crystal  space group  case  method  remark  defect formation energy [eV]
TiNbMo$_2$  C2/m  neutral Ti$_{\mathrm{Mo}}$ center, 32-atom supercell, elemental reference states  DFT-PBE  -  0.09
LuReNiAl  F$\bar{4}$3m  neutral Ni$_{\mathrm{Lu}}$ center, 32-atom supercell, elemental reference states  DFT-PBE  doubtful: it includes the strain energy of another functional's geometry  -0.93
GaTe  -  neutral Ga-on-Te antisite in a sheet, 36-atom cell, Ga-rich  DFT-PBEsol  -  1.57
Co$_4$GeSi$_3$  R3  neutral H$_{\mathrm{i}}$ center, 32-atom supercell, elemental reference states  DFT-PBE  doubtful: it includes the strain energy of another functional's geometry  0.77
MgZn$_4$O$_5$  I$\bar{4}$  neutral Mg$_{\mathrm{Zn}}$ center, 30-atom supercell, elemental reference states  MACE-MPA-0 (machine-learned potential)  -  -2.39
zirconium silicon sulfide  P4/nmm  neutral S$_{\mathrm{Si}}$ center, 24-atom supercell, elemental reference states  DFT-r2SCAN  -  0.34
AuAg$_9$In$_2$  P4/mmm  neutral V$_{\mathrm{In}}$ center, 24-atom supercell, elemental reference states  revPBE+D3(BJ)  doubtful: it includes the strain energy of another functional's geometry  1.59
HfZrSe$_2$Te$_2$  P3m1  neutral Zr$_{\mathrm{Hf}}$ center, 24-atom supercell, elemental reference states  PET-OMat-S (machine-learned potential)  doubtful: it includes the strain energy of another functional's geometry  -0.11
In$_2$SeS  P$\bar{3}$m1  neutral V$_{\mathrm{Se}}$ center, 32-atom supercell, elemental reference states  PBEsol+D3(BJ)  doubtful: it includes the strain energy of another functional's geometry  2.33
TlBiSeTe  R3m  neutral Te$_{\mathrm{Se}}$ center, 28-atom supercell, elemental reference states  WC  -  0.44
TiS2  I41/amd  neutral S vacancy, 24-atom cell, S-rich  DFT (LDA)  doubtful: it includes the strain energy of another functional's geometry  2.26
lutetium dihydride  I4/mmm  neutral V$_{\mathrm{Lu}}$ center, in-plane strain: -2% biaxial, plane: (001), cell size: 24 atoms, μ_H at the H-rich limit  PET-MAD-S 1.6 (machine-learned potential)  doubtful  -0.12